Simulation summary

We ran PBE on Ag1 Cl2 K1 (space group P-3m1) and found that its calculated minimum direct energy gap is 2.739 eV.
When Cd2HgS2Se (space group P3m1) (-0.8% biaxial strain in the (0001) plane) is calculated with PET-OMAD-S (machine-learned potential), the E(ε) − E(0) is 0.982 meV per atom and the half-trace of the in-plane stress tensor (compression negative) is -0.738 GPa.
We ran vdW-DF-C09 on LuKTe2 (space group I4/mcm) (on the lattice of LuTlTe2) and found that its hole eff. mass (directional harmonic avg.) is 0.849 m_e.
We ran r2SCAN on Al2 Mo1 W1 (space group C2/m) (-2% biaxial strain in the (001) plane) and found that its average volume per atom is 14.7 Å³/atom.
We ran PBE on TiVMoN3 (space group P3m1) (at 4 GPa) and found that its DOS near E_F (about ±0.2 eV) is 0.497 states/eV per atom.
When Co1 Ni1 Pt2 (space group Pmmm) is calculated with LDA, the DOS near E_F (about ±0.2 eV) is 1.297 states/eV per atom, the mean magnitude of the group velocity on the Fermi surface is 2.976 10⁵ m/s, the near-E_F spin polarization is -34.37 % and the maximum local spin moment is 1.778 Bohr magnetons.
When Ga1 Na1 S1 Se1 (space group P3m1) (on the lattice of InGaSSe) is calculated with PBE+D3(BJ), the mean NN distance is 2.536 Å and the Na-site bond length averaged over the 4 nearest neighbours is 2.766 Å.
We ran LDA on Cd5HgSe6 (space group P-3m1) (at 0.5 GPa) and found that its calculated bandgap energy is 0.00 eV.